Calculated properties

According to DFT-PBEsol, AlSb (aluminium antimonide) [No. 216] (+3% axial strain along [001] at fixed cross-section) (remark: doubtful) has a relative permittivity ε_r (electronic contribution, averaged over directions) of 12.40. Measurements on unstrained AlSb (F-43m) find an electronic permittivity of 10.2 (optical dielectric constant).
At the DFT-PBE level, YGaN2 [No. 156] (remark: doubtful) shows a relative permittivity ε_r (electronic contribution, averaged over directions) of 7.263.
At the DFT-PBEsol level, GaAl2As3 [No. 156] (+1.6% axial strain along [1-100] at fixed cross-section) (remark: doubtful) shows a relative permittivity ε_r (electronic contribution, averaged over directions) of 11.26 and a long-wavelength refractive index n_∞ averaged over polarisation directions of 3.356.
According to DFT-PBEsol, Pb2Zn2Se2TeS [No. 156] (remark: doubtful) has a relative permittivity ε_r (electronic contribution, averaged over directions) of 9.197 and a long-wavelength refractive index n_∞ averaged over polarisation directions of 3.033.